bare W(110) slab, reaction [C5HF6O2]* + Mo(CO)6 → [C5HF6O2]Mo(CO)5* + CO at a full inhibitor layer of hexafluoroacetylacetone (enol) (bound by Hhfac → C5HO2F6* + ½ H2; 2.0 per nm²), surface cell area 1.48 nm² by rev-vdW-DF2//r²SCAN+rVV10 (remark: not checked against measurements; other bonds change too) → reaction energy (from the separated reactants to the separated products) -0.31 eV
reaction of adsorbed MoO(NH₂)Cl₂ with adsorbed H to produce adsorbed MoO(NH₂)Cl and HCl on the Mo/N-terminated (001) surface of β-Mo₂N by optB88-vdW//rev-vdW-DF2 (remark: this method puts whole depositions too far uphill) → reaction energy (each species adsorbed separately) 2.24 eV